Computed values

Q: What does B3LYP-D4/C-PCM with no outer waters give for aqueous [Mn(SO4)(OH)(H2O)4]⁻ (distorted octahedral, sextet, ligand bound by 1 sulfuryl O; ligand, in any protonation state: sulfate)?
A: The length of the O–H bond to the most positive H atom is 0.971 Å, the zero-point energy correction is 330.9 kJ mol⁻¹ and the CN(Mn) is 6.

Q: What does RPBE on rescaled rev-vdW-DF2 geometries give for an adsorbed F atom on NiSi(010) with mixed Ni–Si termination (lattice parameters ordered b < a < c, 1.7 atoms nm⁻² F, most stable position) (remark: the same calculation in rev-vdW-DF2 missed its lab check on pure metals)?
A: The reaction energy of HF(g) → F* + ½ H2(g), negative if exothermic is -1.38 eV.

Task: estimate the RPBE on rescaled rev-vdW-DF2 geometries result for outward diffusion of F at the Al-terminated Al3Ti(110) surface (the most weakly bound atom of an adsorbed layer of 5.7 F atoms/nm² (4 per cell), with the others left on the surface, from its most stable site up to 2.15 Å deep to that on the surface) (remark: not checked against measurements; a lower route may have been missed).
Answer: overall electronic energy barrier (w/o ZPVE) 1.15 eV

Q: What does ωB97X-D3(BJ) give for the transition state of the gas-phase ligand exchange NbH3Cp2 + AlCl3 → NbH2Cp2Cl + AlHCl2 (singlet path)?
A: The imaginary frequency ν‡ (absolute value) is 233 cm^-1, the d(Nb–Al) of the additional bond between the reactants is 3.50 Å, the bond order (Mayer) of the additional Nb···Al bonding interaction between the reactants is 0.15 and the net Hirshfeld charge on the first reactant moiety is 0.45 e.

Q: What does optB86b-vdW on r2SCAN geometries give for vacancy-mediated platinum diffusion in HfC (Fm-3m) (occupying the C lattice site, associated with a missing C atom) (remark: not checked against measurements; activation energies built on it missed their lab check)?
A: The migration energy for three-dimensional diffusion is 3.98 eV and the E_saddle,max (solute hops) − E_min (solute–vacancy pair) is 2.14 eV.

Q: What does DFT-r2SCAN give for Li on Zn's site next to a vacancy of Se in zinc-blende ZnSe (F-43m) (in its lowest form at each charge) (remark: not checked against measurements)?
A: The (1+/1-) thermodynamic transition level above the valence band edge is 1.31 eV, the pressure coefficient of ε(+1/-1) − EV is -116 meV/GPa and the shift per unit pressure of the (+1/-1) trap depth measured from the conduction band edge, EC − ET is 181 meV/GPa.

Q: What does ωB97M-V//ωB97X-D3(BJ) give for the product complex of the gas-phase protolysis Rh(acac)(cod) + HN(CH3)2 → Rh(N(CH3)2)(cod) + Hacac (singlet; Hacac: acetylacetone (enol), acac: acetylacetonate, cod: 1,5-cyclooctadiene) (remark: not checked against measurements)?
A: The ΔH(298 K) relative to separated reactants is 94.8 kJ mol⁻¹.

Q: What does DFT-r2SCAN give for a zinc-vacancy complex in Au (in the lowest-energy configuration along its migration path) (remark: a rival form or path lies close; the same calculation in PBEsol missed its lab check)?
A: The P_min, lowest principal value of the elastic dipole tensor Pij (P > 0 for expansion) is -10.6 eV, the median of the three elastic dipole tensor eigenvalues (positive when the crystal tends to expand) is -10.4 eV and the largest principal value of the elastic dipole tensor (positive for lattice expansion) is -10.4 eV.

Q: What does PW6B95-D3(BJ)//ωB97X-D3(BJ) give for the reactant complex of the gas-phase ligand exchange MoO2(acac)2 + Zn(C2H5)2 → MoO2(C2H5)(acac) + Zn(C2H5)(acac) (singlet; acac: acetylacetonate) (remark: not checked against measurements)?
A: The ΔH(298 K) relative to separated reactants is -56.2 kJ mol⁻¹.

Task: estimate the RPBE//rev-vdW-DF2 result for the reaction Rh(C2H4)2(acac)* → Rh(CH3C(O)CHC(CH2)O)(C2H4)2* + H* on Rh(211) precovered with 7.3 CO per nm² (1.78 nm² cell, acac: acetylacetonate) (remark: it binds differently on the clean surface).
Answer: ΔETS relative to the clean surface (gas-phase reference for both) 2.79 eV

Q: What does RPBE//rev-vdW-DF2 give for the loss of one H atom from adsorbed AlH(CH3)2 to the Al/Ru-terminated RuAl(110) surface, leaving Al(CH3)2* and H* (remark: this method puts whole depositions too far uphill)?
A: The energy of reaction with all species adsorbed separately is -0.05 eV.

Q: What does r2SCAN ΔSCF on r2SCAN+rVV10 geometries give for a Cl atom (bonded to W, and to Hf of the surface) of intact adsorbed WCl6 on amorphous HfO2 with 6.7 OH groups/nm² (adsorbate coverage of 0.84 per nm²) (remark: not checked against measurements; one small patch, and a learned potential made the glass; at best metastable, as a reacted form is lower; a bond of the surface opens)?
A: The chemical shift ΔEb of the chlorine 2p3/2 binding energy relative to chlorine bonded to tungsten in WCl6 vapour is -3.24 eV, the Cl 2p3/2 BE shift, initial-state part (reference: Cl bonded to W in gas-phase WCl6) is -2.29 eV and the final-state contribution to the Cl 2p3/2 core-level shift relative to Cl bonded to W in gas-phase WCl6 is -0.95 eV.

Task: estimate the r2SCAN+rVV10 result for the (010) surface of β (C2/m) Ga2O3 (bare, lowest termination found) (remark: not checked against measurements).
Answer: surface energy 1.78 J/m2

Q: What does r2SCAN ΔSCF on r2SCAN+rVV10 geometries give for a surface O atom (bonded to H and 2 Zn; donating an H bond to O; 0.2 Å above the adsorbate-free surface's top heavy atom) beside intact adsorbed H2S on hydroxylated wurtzite ZnO(0001) (5.6 bridging OH/nm²) (adsorbate coverage of 0.92 per nm²) (remark: its lab check passed, but had no case like this; the slab has an unscreened polarization field; at best metastable, as a reacted form is lower; a bond of the surface opens)?
A: The core-hole screening contribution to the O 1s BE shift relative to the substrate signal is 0.81 eV.

Task: estimate the r2SCAN on r2SCAN+rVV10 geometries result for 2H-stacked MoS2 (P63/mmc) in which fluorine substitutes for 2.08% of the sulfur atoms (impurity density 7.7×10²⁰ cm⁻³) (bulk, supercell with neutral dopants, fixed undoped r2SCAN+rVV10 lattice, Wyckoff site symmetry m, spin-orbit coupling omitted) (remark: not checked against measurements; another form is close in energy, and other methods may prefer it).
Answer: projection of the CBM state onto F 0.7 % and CBM spin splitting (minority − majority) -0.015 eV

Task: estimate the r2SCAN on r2SCAN+rVV10 geometries result for a freestanding Hf0.5Zr0.5O2 membrane with (-111) faces and 6 cation layers, derived from the monoclinic P21/c polymorph (Hf and Zr in alternate planes, bare, doped with 1 Y for Hf and 1 interstitial H per 44 Å² cell, dopants in the outermost cation layer) (remark: the same calculation in r2SCAN+rVV10 missed its lab check).
Answer: E_seg (vs. film center, negative = favorable) -1.727 eV per Y

Task: estimate the HSE06 on r2SCAN geometries result for diamond-structure Ge (Fd-3m) in which S replaces 1.56% of the atoms (N_S = 6.8×10²⁰ cm⁻³) (neutral dopants on a regular lattice, r2SCAN cell of the dopant-free crystal, SOC off, L valley used for the CBM) (remark: not checked against measurements; its carriers are neither clearly free nor bound).
Answer: calculated average energy of the dopant-induced band in the gap above Ev 0.57 eV, calculated energy of the in-gap impurity band bottom with respect to the valence band edge 0.00 eV, calculated upper edge of the in-gap impurity band relative to the VBM 0.76 eV, fractional occupation of the impurity band in the band gap 100 %, fraction of the in-gap impurity band localized on S 9 % and percentage of the dopant-induced band in the gap residing on the atoms next to sulfur 30 %

Task: estimate the DFT-r2SCAN result for a rhenium substitutional on molybdenum in 2H-MoS2 (P63/mmc) (2H polytype, at the measured lattice, charge +1, atom: Mo with 6 S at 2.40 Å, 3.2 Å from the defect).
Answer: ground-state partial charge on molybdenum from Bader analysis 1.27 e and Δq_Bader(Mo) relative to the pristine bulk 0.03 e

Task: estimate the DD-PBE0 on r2SCAN geometries result for an extra Zn atom in amorphous Si2N2O (charge +2, Fermi level at mid-gap, mean over cells' lowest sites) (remark: not checked against measurements; a learned potential made the glass; the guest binds to a flaw of the glass in some cells).
Answer: solution energy with a gas-phase Zn atom as reference 0.69 eV

Task: estimate the DFT-r2SCAN result for an In atom (bonded to 6 O at 2.01 to 2.40 Å) in a-InGaZnO (In:Ga:Zn = 10:1:1) (defect-free, melt-quenched sample 7) (remark: such values missed their lab check, which had only other elements; a learned potential made the glass).
Answer: indium-115 quadrupolar coupling C_Q 255 MHz and quadrupolar asymmetry 0.84

Task: estimate the HSE06 ΔSCF on r2SCAN+rVV10 geometries result for a surface Zr atom (bonded to 6 O, and to N of the adsorbate; 1.4 Å below the adsorbate-free surface's top heavy atom; one of 2 alike) beside intact adsorbed Zr(NEtMe)4 on hydroxylated monoclinic ZrO2 (-111) facet with 4.5 μ-OH groups per nm² (adsorbate coverage of 0.75 per nm²) (remark: its lab check passed, but had no case like this; a bond of the surface opens; less sure for a transition metal in a compound).
Answer: Zr 3d5/2 chemical shift referenced to the substrate's own Zr 3d5/2 line -0.07 eV

Q: What does ωB97M-V/SMD//B3LYP-D4 give for the first transition state in the aqueous cleavage of the In-O bond of InCl2(H2O)-OIn(OH)2(H2O) (a cluster model of In2O3) by HF2⁻ (3 further explicit waters, etchant at 1 mol/L, a path on which the metal first binds the new group; at this point: In-F forms)?
A: The In–O(leaving group) Wiberg bond index is 0.37, the IAO charge on the central In atom is 1.32 e, the IAO partial charge of the leaving oxygen atom is -0.91 e and the Wiberg index of the developing In···F bond is 0.07.

Q: What does DFT-r2SCAN give for a Ga atom (neighbours O at 1.82, 1.85 and 1.86 Å; nearest metal Ga at 3.04 Å; 1.83 Å from the defect) with the most spin in its sphere at an O vacancy with one H 3.6 Å away (charge 0; as H on metal; the missing O was bonded to 1 Ga and 3 Zn; the metals nearest to the vacant site are Zn at 1.4 Å, Ga at 1.8 Å, Ga at 3.2 Å, Zn at 3.4 Å and Ga at 3.6 Å) in a-InGaZnO (In:Ga:Zn = 1:3:2) (remark: a learned potential made the glass; this form is never the stable one in HSE06)?
A: The local s spin magnetization inside the PAW sphere is 0.083 electrons, the p component of the local spin magnetization in the PAW sphere is 0.103 electrons and the d-projected spin population within the atomic PAW sphere is 0.007 electrons.

Task: estimate the HSE06 ΔSCF on r2SCAN+rVV10 geometries result for a Cl atom (bonded to Hf, and to In of the surface) of intact adsorbed HfCl4 on bare bixbyite In2O3(111) (coverage 0.56 per nm²) (remark: not checked against measurements; partly dissociated, with a bond stretched by over 18%; at best metastable, as a reacted form is lower).
Answer: chemical shift ΔEb of the chlorine 2p3/2 binding energy relative to chlorine bonded to hafnium in HfCl4 vapour -2.43 eV